{"compound": "MnReRh4Al6", "space_group": "I4/mmm", "method": "revTPSS", "density of states within about 0.4 eV of the Fermi energy [states/eV per atom]": 0.362, "electron spin polarization in an energy window around EF [%]": -27.01, "largest local magnetic moment (spin contribution) [μB]": 2.861}
{"compound": "Sc6As2PS3", "space_group": "C2/m", "method": "AM05", "density of states within about 0.4 eV of the Fermi energy [states/eV per atom]": 0.400}
{"compound": "Ta2Nb4C3N3", "space_group": "P3m1", "method": "r2SCAN", "density of states within about 0.4 eV of the Fermi energy [states/eV per atom]": 0.376}
{"compound": "Ta2ZrCN2", "space_group": "Pm", "method": "HISS", "density of states within about 0.4 eV of the Fermi energy [states/eV per atom]": 0.281}
{"compound": "ZrHfTiO", "space_group": "Immm", "method": "HSEsol", "density of states within about 0.4 eV of the Fermi energy [states/eV per atom]": 0.376}
{"compound": "HfRh2Zn", "space_group": "Immm", "method": "OFR2", "density of states within about 0.4 eV of the Fermi energy [states/eV per atom]": 0.276}
{"compound": "SrIrFeGe2", "space_group": "I-4m2", "method": "LDA", "density of states within about 0.4 eV of the Fermi energy [states/eV per atom]": 0.776, "electron spin polarization in an energy window around EF [%]": -43.47, "largest local magnetic moment (spin contribution) [μB]": 0.995}
{"compound": "BaIrRhB2", "space_group": "F222", "method": "HSE06", "density of states within about 0.4 eV of the Fermi energy [states/eV per atom]": 0.173}
{"compound": "Zr2TeS", "space_group": "Pmc21", "method": "PBEsol", "density of states within about 0.4 eV of the Fermi energy [states/eV per atom]": 0.499, "G_Hill [GPa]": 44.86, "Young's modulus (Voigt–Reuss–Hill average) [GPa]": 115.3, "highest phonon frequency at q = 0 for the cell used in the calculation [cm^-1]": 354.4, "ν (Hill average)": 0.285, "vL (polycrystal) [km s⁻¹]": 4.766}
{"compound": "MgMnAl", "space_group": "Pmmm", "method": "N12", "density of states within about 0.4 eV of the Fermi energy [states/eV per atom]": 0.852, "electron spin polarization in an energy window around EF [%]": -44.18, "largest local magnetic moment (spin contribution) [μB]": 2.016}
{"compound": "CrTiHfN3", "space_group": "Imm2", "method": "PBEsol", "density of states within about 0.4 eV of the Fermi energy [states/eV per atom]": 0.379, "electron spin polarization in an energy window around EF [%]": -12.98, "largest local magnetic moment (spin contribution) [μB]": 2.023}
{"compound": "BaAuAs", "space_group": "P-6m2", "method": "HSE06", "density of states within about 0.4 eV of the Fermi energy [states/eV per atom]": 0.089}
{"compound": "TaWV2Ge2", "space_group": "P4mm", "method": "HSE06", "density of states within about 0.4 eV of the Fermi energy [states/eV per atom]": 0.479, "highest phonon frequency at q = 0 for the cell used in the calculation [cm^-1]": 351.5}
{"compound": "MgTi2O4 spinel", "space_group": "Fd-3m", "system": "+2% strain applied along the [001] axis", "method": "r2SCAN", "density of states within about 0.4 eV of the Fermi energy [states/eV per atom]": 0.596, "E_strain [meV atom⁻¹]": 1.927, "uniaxial stress (tension positive) [GPa]": 2.931}
{"compound": "YZnNiGe2", "space_group": "F222", "method": "LDA (VWN)", "density of states within about 0.4 eV of the Fermi energy [states/eV per atom]": 0.253}
{"compound": "InSc3Ag2", "space_group": "P4/mmm", "method": "r2SCAN", "density of states within about 0.4 eV of the Fermi energy [states/eV per atom]": 0.807}
{"compound": "Ni5PtB6", "space_group": "Cm", "method": "HSE06", "density of states within about 0.4 eV of the Fermi energy [states/eV per atom]": 0.148}
{"compound": "SrLuCo4Ge4", "space_group": "Cmmm", "method": "AM05", "density of states within about 0.4 eV of the Fermi energy [states/eV per atom]": 0.687, "ΔE_mix vs. I4/mmm LuCo2Ge2 and I4/mmm SrCo2Ge2 [meV atom⁻¹]": 25.78}
{"compound": "SrInO3", "space_group": "Pm-3m", "method": "TPSS", "density of states within about 0.4 eV of the Fermi energy [states/eV per atom]": 0.791}
{"compound": "NbMo2In9", "space_group": "Fmmm", "method": "r²SCAN+D3(BJ)-ATM", "density of states within about 0.4 eV of the Fermi energy [states/eV per atom]": 0.260, "electron spin polarization in an energy window around EF [%]": 30.95, "largest local magnetic moment (spin contribution) [μB]": 1.028}
{"compound": "AuSn", "space_group": "P2/m", "method": "HISS", "density of states within about 0.4 eV of the Fermi energy [states/eV per atom]": 0.334}
{"compound": "ScAu4", "space_group": "C2/m", "method": "HSEsol", "density of states within about 0.4 eV of the Fermi energy [states/eV per atom]": 0.208}
{"compound": "TaNbW8Mo2", "space_group": "P-1", "method": "PBEsol", "density of states within about 0.4 eV of the Fermi energy [states/eV per atom]": 0.419, "G_Hill [GPa]": 136.9, "Young's modulus (Voigt–Reuss–Hill average) [GPa]": 355.4, "highest phonon frequency at q = 0 for the cell used in the calculation [cm^-1]": 264.5, "ΔE_mix vs. C2/m NbW4Mo and C2/m TaW4Mo [meV atom⁻¹]": 0.061, "ν (Hill average)": 0.298}
{"compound": "Sc4HfTiIn6", "space_group": "I4/mmm", "method": "AM05+SOC", "density of states within about 0.4 eV of the Fermi energy [states/eV per atom]": 0.916, "largest local magnetic moment (spin contribution) [μB]": 0.000}